ferroelectric orthorhombic zirconia, S dopant on an O site (S_O) (3-fold site), 1-in-16 replacement by r2SCAN+D3(BJ)-ATM (remark: doubtful: it includes the strain energy of another functional's geometry) => substitution energy E_sub 4.76 eV
beta-FeB [Pnma], (001) surface, 4.0 Å film by GGA-PBE => WF 4.74 eV; vs experiment: FeB (Pnma): work function = 3.6 eV
AuCu3-type YSn3 [Pm-3m], Hf substituting for Y, 25% Hf by GGA-PBE (remark: doubtful) => density of electronic states g(E) within roughly 0.4 eV on either side of the Fermi level 0.554 states/eV per atom
SrH2 [Fm-3m], (111) surface, 10.2 Å film by r²SCAN (remark: doubtful: it includes the strain energy of another functional's geometry) => E_surf 0.35 J m-2
Cs2Ga2Te3S [P1] by GGA-PBE => hole effective mass mh* harmonically averaged over directions 1.325 m₀, formation energy referenced to the C2/c phases of CsGaS2 and CsGaTe2 10.94 meV/atom
ordered In0.5Al0.5N [P3m1], (11-20) facet, 9.9-Å-thick slab by PBE+D3 => EA 4.22 eV
chromium silicon telluride [R-3], sheet, 2-layer by rev-vdW-DF2 => EA 4.73 eV
TiMo2 [Fmmm], (001) surface, 19.7 Å film by GGA-PBE => density of electronic states g(E) within roughly 0.2 eV on either side of the Fermi level 1.033 states/eV per atom
Tl2BiSbSe4 [C2/m], (010) facet, 8.4-Å-thick slab by DFT-LDA => calculated bandgap 0.99 eV
W2MoSi6 [C222] by GGA-PBE => atomic volume 13.6 A^3/atom
AuAlGa [F-43m], (110) facet, 4.3-Å-thick slab by WC => WF 4.49 eV
calcite-type manganese carbonate, Ga dopant on a Mn site (Ga_Mn), 1-in-8 replacement by DFT-LDA (remark: doubtful: it includes the strain energy of another functional's geometry) => substitution energy E_sub 1.50 eV
rutile tin dioxide [P42/mnm] by r²SCAN => calculated widest DOS gap near the Fermi level EF 1.769 eV, calculated energy gap between occupied and unoccupied states 1.769 eV; vs experiment: band gap = 3.6 eV (0 K)
ordered Hf0.5Zr0.5O2 [P21], (001) facet, 15.6-Å-thick slab by SevenNet-l3i5 (machine-learned potential) => E_surf 1.90 J m-2
silver [Fm-3m], (001) facet, 10.3-Å-thick slab by SCC-DFTB (tight binding) => calculated bandgap 0.00 eV; vs experiment: bulk Ag (Fm-3m): band gap = 0 eV (a metal, no gap)
Cs2PbGeI6 [Fm-3m] by GGA-PBEsol => unit-cell edge length a 12.08 Å, crystallographic density Dx 4.924 g/cm^3, average nearest-neighbor distance 3.209 Å, I–neighbour distance averaged over the 2 closest atoms 3.020 Å
Ta2NbSi6 [C222], Hf dopant on a Nb site (Hf_Nb), 1-in-4 replacement by PET-OMat-S (machine-learned potential) => substitution energy E_sub 0.39 eV
Mg2ZnO3 [Pmmm], neutral Mg-on-Zn antisite (Mg_Zn), 48-atom supercell, referenced to the pure elements by GGA-PBEsol => formation energy -2.87 eV
CdGa2GeN4 [I-4], In dopant on a Cd site (In_Cd), doped at 1 in 4, biaxially strained by +1.5% in the (001) plane by AM05 (remark: doubtful: it includes the strain energy of another functional's geometry) => substitution energy E_sub 0.55 eV
CaMn2Se4 [Fd-3m] by PW91 (remark: not the ground state) => calculated bandgap 0.00 eV
CaHgGeSb2 [P-6m2] by DFT-LDA => density of electronic states g(E) within roughly 0.4 eV on either side of the Fermi level 0.503 states/eV per atom
MoSeTe [Pmn21] by PET-MAD-S 1.6+D3(BJ) (machine-learned potential) => minimum optical phonon frequency ω_min at the Γ point (imaginary modes negative) 12.39 cm-1
rock-salt silver chloride [Fm-3m], (110) facet, 15.4-Å-thick slab by GGA-PBEsol => EA 4.70 eV; vs experiment: AgCl (Fm-3m): electron affinity = 3 eV
Ga2NP [R3m], neutral P-on-N antisite, 28-atom cell, from the pure elements by PET-MAD-S 1.6 (machine-learned potential) => formation energy -0.52 eV
InTe, sheet by GGA-PBE => EA 3.87 eV
ordered SnSe0.5Te0.5 [R-3m] by HSE03 => calculated bandgap 0.00 eV
ZrPtSi [Pnma], neutral Si-on-Pt antisite, 24-atom cell, from the pure elements by GGA-PBE => formation energy 2.15 eV
wurtzite ZnTe [P63mc] by GGA-PBE => unit-cell edge length a 4.348 Å, c 7.153 Å, crystallographic density Dx 5.472 g/cm^3, average nearest-neighbor distance 2.668 Å, shortest interatomic distance 2.668 Å; vs experiment: a = 4.31, c = 7.09 Å (wurtzite, 298 K); ZnTe (zincblende, F-43m): density = 5.64 g/cm³
MoW5C3Si3 [P31m] by SevenNet-0 (machine-learned potential) => enthalpy of formation -0.19 eV/atom
Pt3NiSi4 [Pmc21] by GGA-PBE => enthalpy of formation -0.63 eV/atom
TiCoSi [Pnma], (100) facet, 12.1-Å-thick slab by GGA-PBE => WF 4.80 eV
Mg6As2BiSb [C2] by GGA-PBE => unit-cell edge length a 9.066 Å, lattice parameter b 13.13 Å, c 6.423 Å